Simulation summary

Q: What does GGA-PBE give for neutral interstitial lithium (Liᵢ) in hexagonal LiRh (P6̄m2) (supercell size: 36 atoms, chemical potential limit: Li-rich) (remark: doubtful: it includes the strain energy of another functional's geometry)?
A: The defect formation enthalpy ΔHf is 1.42 eV.

Q: What does SevenNet-0 (machine-learned potential) give for a neutral missing tantalum atom (v_Ta) in tetragonal TaNbRu₆ (P4/mmm) (pure-element reservoirs, 32-atom supercell)?
A: The defect formation enthalpy ΔHf is 3.69 eV.

Task: estimate the GGA-PBEsol result for a neutral lithium-on-magnesium antisite (Li_Mg) in orthorhombic LiMgN (Pnma) (pure-element reservoirs, 24-atom supercell).
Answer: defect formation enthalpy ΔHf 1.85 eV

Q: What does DFT-LDA give for a neutral Zn-on-As antisite (8-fold site) in KZn4As3 (P4/mmm) (32-atom cell, from the pure elements) (remark: doubtful: it includes the strain energy of another functional's geometry)?
A: The defect formation enthalpy ΔHf is 1.51 eV.

Q: What does GGA-PBEsol give for the neutral hydrogen interstitial (Hᵢ) in Zr₂CS MAX phase (P6₃/mmc) (pure-element reservoirs, 32-atom supercell)?
A: The defect formation enthalpy ΔHf is 0.96 eV.

Task: estimate the GGA-PBEsol result for a neutral phosphorus-on-indium antisite (P_In) (site 2 of 3) in monoclinic In₃Al₂P₃As₂ (Cm) (pure-element reservoirs, 30-atom supercell).
Answer: defect formation enthalpy ΔHf 2.23 eV

Task: estimate the GGA-PBEsol result for a neutral missing germanium atom (v_Ge) (site 2 of 2) in tetragonal Ge₅SiN₈ (I4̄) (pure-element reservoirs, 28-atom supercell).
Answer: defect formation enthalpy ΔHf 8.46 eV

Task: estimate the r²SCAN result for a neutral Li-on-In antisite in LiIn (Pm-3m) (32-atom cell, In-rich).
Answer: defect formation enthalpy ΔHf 0.84 eV

Q: What does r²SCAN give for a neutral missing nitrogen atom (v_N) in hexagonal TaN (P6̄m2) (36-atom supercell at -2.4% equibiaxial strain parallel to (0001), N-rich growth conditions)?
A: The defect formation enthalpy ΔHf is 5.09 eV.

Task: estimate the MACE-MPA-0 (machine-learned potential) result for a neutral selenium-on-magnesium antisite (Se_Mg) (site 2 of 4) in monoclinic Mg₄Se₃Te (Cm) (pure-element reservoirs, 32-atom supercell).
Answer: defect formation enthalpy ΔHf 3.43 eV

Task: estimate the GGA-PBEsol result for a neutral missing chlorine atom (v_Cl) (3-fold site) in trigonal Cs₂NaCl₃ (P3̄m1) (pure-element reservoirs, 24-atom supercell).
Answer: defect formation enthalpy ΔHf 4.33 eV

Task: estimate the PBE+D3(BJ) result for a neutral missing bismuth atom (v_Bi) in rhombohedral NaBiAsBr (R3m) (pure-element reservoirs, 28-atom supercell) (remark: doubtful).
Answer: defect formation enthalpy ΔHf 3.03 eV

Task: estimate the r2SCAN+SOC result for a neutral missing thallium atom (v_Tl) in rhombohedral Tl₃SbS₃ (R3m) (pure-element reservoirs, 28-atom supercell) (remark: doubtful: it includes the strain energy of another functional's geometry).
Answer: defect formation enthalpy ΔHf 1.67 eV

Task: estimate the PET-OMat-S (machine-learned potential) result for neutral interstitial nickel (Niᵢ) in cubic VNiSi (F4̄3m) (pure-element reservoirs, 24-atom supercell).
Answer: defect formation enthalpy ΔHf 0.18 eV

Task: estimate the optB88-vdW result for a neutral missing molybdenum atom (v_Mo) (site 1 of 2) in hexagonal NbMo₃S₈ (P6̄m2) (pure-element reservoirs, 36-atom supercell) (remark: doubtful: it includes the strain energy of another functional's geometry).
Answer: defect formation enthalpy ΔHf 6.40 eV

Task: estimate the MS2 result for a neutral missing zirconium atom (v_Zr) (14-fold site) in monoclinic Zr₂TiPtSi₄ (Pm) (pure-element reservoirs, 32-atom supercell) (remark: doubtful: it includes the strain energy of another functional's geometry).
Answer: defect formation enthalpy ΔHf 3.47 eV